Task: estimate the DFT (r2SCAN) result for NaLa2(CO3)3F in No. 187.
Answer: theoretical E_g 4.27 eV

Q: What does DFT (r2SCAN) give for LiNi2Si2 in No. 57?
A: The theoretical E_g is 0.00 eV.

Task: estimate the DFT-PBE result for Cs2HgTe2 in No. 12.
Answer: theoretical E_g 1.62 eV

Q: What does HSEsol give for Rb2AgPtBr6 in No. 2?
A: The theoretical E_g is 0.47 eV.

Q: What does DFT (r2SCAN) give for La2ReO5 in No. 87?
A: The theoretical E_g is 1.30 eV.

Q: What does r2SCAN+U give for Mg4FeO5 in No. 2?
A: The theoretical E_g is 3.28 eV.

Q: What does hybrid DFT (HSE06) give for rubidium phosphate in No. 121?
A: The theoretical E_g is 4.90 eV.

Task: estimate the r2SCAN+rVV10 result for V2F5 in C2/c.
Answer: theoretical E_g 0.23 eV

Q: What does DFT (r2SCAN) give for Li5In in No. 191?
A: The theoretical E_g is 0.00 eV.

Task: estimate the hybrid DFT (HSE06) result for NaLi3(SO4)2 in No. 3.
Answer: theoretical E_g 7.68 eV

Task: estimate the DFT (r2SCAN) result for NiMo2O7 in No. 148.
Answer: theoretical E_g 2.71 eV

Q: What does DFT (r2SCAN) give for LuCdAl in No. 186?
A: The theoretical E_g is 0.00 eV.

Q: What does DFT (r2SCAN) give for Ba3Zr4O11 in No. 65?
A: The theoretical E_g is 3.49 eV.

Task: estimate the hybrid DFT (HSE06) result for tin thiohypodiphosphate in No. 15.
Answer: theoretical E_g 2.89 eV

Task: estimate the DFT-PBE result for NpPd2Al3 in No. 191.
Answer: theoretical E_g 0.00 eV

Q: What does hybrid DFT (HSE06) give for RbPbCl3 in Pnma?
A: The theoretical E_g is 4.36 eV.

Q: What does DFT (r2SCAN) give for trimanganese carbide in No. 62?
A: The theoretical E_g is 0.00 eV.

Q: What does DFT (r2SCAN) give for Ni4SiB in No. 174?
A: The theoretical E_g is 0.00 eV.

Task: estimate the DFT (r2SCAN) result for Ce2Rh3PtSi4 in No. 72.
Answer: theoretical E_g 0.00 eV

Q: What does an optimally tuned hybrid with spin-orbit coupling give for Ag2AlBS4 in No. 17?
A: The theoretical E_g is 3.48 eV.

Q: What does hybrid DFT (HSE06) give for Lu4Hf3O12 in No. 2?
A: The theoretical E_g is 6.18 eV.

Task: estimate the DFT (r2SCAN) result for La2U3O12 in P-3m1.
Answer: theoretical E_g 1.46 eV

Q: What does r2SCANh give for cadmium disulfate in No. 5?
A: The theoretical E_g is 5.91 eV.

As measured, ZrS (Fm-3m) has a band gap of 0 eV (NaCl type, a metal, no gap).
Q: What does r2SCAN+rVV10 give for rock-salt ZrS in Fm-3m?
A: The theoretical E_g is 0.00 eV.